Computed values

We ran PET-OMat-S (machine-learned potential) on neutral phosphorus on the indium site (next to 3 As and 1 P) in AlIn2P2As in P3m1, No. 156 (relative to the pure elements, supercell of 24 atoms) and found that its formation energy is 1.68 eV.

We ran PET-OMAD-S (machine-learned potential) on a neutral nitrogen vacancy in AlTi3N4 in P-43m, No. 215 (relative to the pure elements, supercell of 32 atoms) and found that its formation energy is 3.83 eV.

We ran SevenNet-l3i5 (machine-learned potential) on a neutral antimony vacancy in SnZnAsSb in R3m, No. 160 (relative to the pure elements, supercell of 28 atoms) and found that its formation energy is 0.52 eV.

We ran r2SCAN+D3(BJ) on a neutral Al vacancy (site 1 of 3) in TiAl3O6 in R3 (40-atom cell, from the pure elements) (remark: doubtful: it includes the strain energy of another functional's geometry) and found that its formation energy is 1.46 eV.